PBEsol run on zinc-blende indium antimonide [F-43m] finished: heat of formation = -0.07 eV atom⁻¹; vs lab value: formation enthalpy = -30.5 kJ/mol (298.15 K)